DFT results

## orthorhombic Nb2PtSi2 (Immm)
MS-PBEl results
density of states within about 0.2 eV of the Fermi level: 0.338 states/eV per atom

## monoclinic Zr2AlSi2 (C2/c)
DFT (r2SCAN) results
density of states within about 0.2 eV of the Fermi level: 0.434 states/eV per atom

## TiMoN (P4/mmm)
SCAN+rVV10 results
density of states within about 0.2 eV of the Fermi level: 0.765 states/eV per atom
mean Fermi velocity: 4.234 10⁵ m/s

## V4AuSnC2 (P-6m2)
DFT (r2SCAN) results
density of states within about 0.2 eV of the Fermi level: 0.658 states/eV per atom

## orthorhombic TiNi (nickel titanium) (Pnma)
r²SCAN+rVV10 results
remark: doubtful: the average over energy may be far from the value at the Fermi level itself, and can even change the other way
density of states within about 0.2 eV of the Fermi level: 0.752 states/eV per atom

## orthorhombic RuCoAl (Cmcm), ε_biax = +1.6% in the (001) plane, all other strains zero
HSE12 results
density of states within about 0.2 eV of the Fermi level: 0.233 states/eV per atom
spin polarisation near the Fermi level: -1.91 %
largest spin moment on one atom: 2.345 μB
energy relative to the unstrained cell: 8.488 meV/atom
mean in-plane stress, positive in tension: 6.272 GPa

## tetragonal BaFeRhP2 (I-4m2)
hybrid DFT (HSE06) results
density of states within about 0.2 eV of the Fermi level: 0.251 states/eV per atom
shear modulus (Hill average): 61.96 GPa
Young's modulus (Hill average): 153.8 GPa
elastic constant C11: 224.2 GPa
elastic constant C12: 61.97 GPa
elastic constant C13: 54.38 GPa

## Sc3HfAl2C2 (P3m1)
LAK results
density of states within about 0.2 eV of the Fermi level: 0.426 states/eV per atom

## cubic TaAlW2 (Fm-3m)
DFT (r2SCAN) results
density of states within about 0.2 eV of the Fermi level: 0.916 states/eV per atom
mean Fermi velocity: 4.327 10⁵ m/s

## MnAl (Pm-3m), +0.8% biaxial strain in the (110) plane
optPBE-vdW results
density of states within about 0.2 eV of the Fermi level: 1.090 states/eV per atom
mean Fermi velocity: 2.499 10⁵ m/s
spin polarisation near the Fermi level: -82.00 %
largest spin moment on one atom: 1.855 μB
energy relative to the unstrained cell: 1.146 meV/atom
mean in-plane stress, positive in tension: 1.704 GPa
measured: unstrained MnAl (τ, P4/mmm): ordered moment 1.94 μB (for Mn)

## orthorhombic Cu2SnS3 (dicopper tin trisulfide) (Imm2), pressurized to 6 GPa
DFT (PBEsol) results
density of states within about 0.2 eV of the Fermi level: 0.042 states/eV per atom

## orthorhombic Y2AlSi2 (Immm)
DFT (r2SCAN) results
density of states within about 0.2 eV of the Fermi level: 0.453 states/eV per atom
Drude plasma energy (mean over directions): 4.061 eV
resistivity times mean free path, ρλ (mean over directions): 17.02 10⁻¹⁶ Ω m²